Calculated properties

A surface O atom (bonded to H and Si, and to In of the adsorbate; donating an H bond to O; 0.2 Å below the adsorbate-free surface's top heavy atom) beside intact adsorbed InCl3 on α-quartz SiO2(0001) with 9.7 geminal silanols per nm² (coverage 0.70 per nm²) was studied in r²SCAN+rVV10, where its d_O-H equals 1.01 angstrom, its d_O-Si equals 1.65 angstrom, its bond length between surface O and adsorbate In equals 2.21 angstrom and its H···acceptor distance of the hydrogen bond donated to O equals 1.59 angstrom.

Within r²SCAN+rVV10, a surface O atom (bonded to H and Hf, and to Zr of the adsorbate; 0.1 Å below the adsorbate-free surface's top heavy atom; one of 2 alike) beside the adsorbed product of the step O-H* + ZrCp(NMe2)3 → O-Zr(C5H5)(NMe2)2* + HNMe2 on hydroxylated monoclinic HfO2(-111), with 2.3 terminal OH, 2.3 bridging OH and 2.3 H2O per nm² (coverage 0.76 per nm²) (remark: the product may have lower forms) is found to have a d_O-H of 0.97 angstrom, a d_O-Hf of 2.15 angstrom and a bond length between surface O and adsorbate Zr of 2.17 angstrom.